Calculated properties

crystal  space group  system  functional  remark  result  expt.
Cd4MnPd5  P4/mmm  spins alternating (110) planes  r2SCAN meta-GGA  -  magnetic moment per atom 0.0 Bohr magnetons per atom  -
tetragonal AgAu<sub>8</sub>  I4/mmm  +1% [110] uniaxial strain  PET-OMat-S (machine-learned potential)  -  strain energy E<sub>s</sub> 0.151 meV/atom; uniaxial stress (tension positive) 0.338 GPa  -
chalcopyrite AgGaS2  I-42d  +2.4% biaxial strain in the (100) plane  r2SCAN0  -  energy at which optical absorption first reaches 10 per micrometre 4.204 eV; optical reflectance for 589 nm light 16.59 %; n at 589 nm 2.375; extinction coefficient k at 589 nm 0.000; n at 193 nm 2.784; extinction coefficient k at 193 nm 1.029  unstrained AgGaS2 (chalcopyrite, I-42d): refractive index 2.4
rhombohedral SnGeO<sub>3</sub>  R-3  -  DFT-LDA  -  computed energy band gap 2.0 eV  -
monoclinic Ga<sub>2</sub>S<sub>3</sub>  Cm  uniaxial strain ∥ [001]: +1.6%, transverse dimensions constant  HSE06 hybrid DFT  -  computed energy band gap 2.6 eV  unstrained Ga2S3 (Cc): band gap 2.8 eV
Mo2Ru  I4/mmm  -  AM05  -  electronic density of states near the Fermi level (within about 0.2 eV) 1.247 states/eV per atom; average Fermi velocity 4.094 10⁵ m/s  -
monoclinic W<sub>2</sub>N<sub>3</sub>Br<sub>3</sub>  Pm  in the W<sub>2</sub>N<sub>3</sub>I<sub>3</sub> lattice  r2SCAN+rVV10  -  electronic density of states near the Fermi level (within about 0.2 eV) 0.389 states/eV per atom  -
hexagonal CoLa  P6<sub>3</sub>/mmc  -0.5% (0001) biaxial strain  PBEsol+SOC  -  electronic density of states near the Fermi level (within about 0.2 eV) 0.720 states/eV per atom; max. atomic spin moment m<sub>s</sub> 0.674 μB; largest single-atom μ<sub>orb</sub> (magnitude) 0.027 μB  -
monoclinic AlGa<sub>3</sub>As<sub>4</sub>  Cm  -  DFT-LDA  -  computed smallest valence-to-conduction band gap at the same k-point 0.634 eV  Ga0.75Al0.25As (alloy, F-43m): band gap 1.81 eV (film, 300 K, direct, reflectivity)
Hf2NbMo3  R-3m  -2% biaxial strain in the (0001) plane  r2SCAN meta-GGA  -  volume 18 Å^3/atom  -
InBi  P4/nmm  +2% uniaxial strain along [110], other dimensions held  r2SCAN+rVV10  -  computed energy band gap 0.0 eV  -
tetragonal Ru<sub>2</sub>MoNb<sub>3</sub>  P4/mmm  -  DFT (PBEsol)  -  E<sub>f</sub> -0.2 eV atom⁻¹  -
Co5GaC2  Immm  +1% biaxial strain in the (001) plane, other dimensions held  r2SCAN meta-GGA  doubtful: the cell isn't fully relaxed  electronic density of states near the Fermi level (within about 0.4 eV) 0.615 states/eV per atom; spin polarization near E<sub>F</sub> -2.41 %; max. atomic spin moment m<sub>s</sub> 1.905 μB; strain energy E<sub>s</sub> 3.998 meV/atom; mean in-plane normal stress in the tension-positive convention 3.871 GPa  -
Ga6AlN3As4  R3m  -  DFT (PBEsol)  -  E<sub>f</sub> -0.1 eV atom⁻¹  -
orthorhombic GaZnY  Imm2  -  DFT-LDA  -  electronic density of states near the Fermi level (within about 0.2 eV) 0.641 states/eV per atom  -
cubic ZnAg<sub>4</sub>Hf  F-43m  -  r2SCAN meta-GGA  -  mass density 10.35 g/cc; average nearest-neighbour interatomic distance 2.829 Å; a 7.568 Å; average distance from the Ag site to its 6 nearest neighbors 2.676 Å  -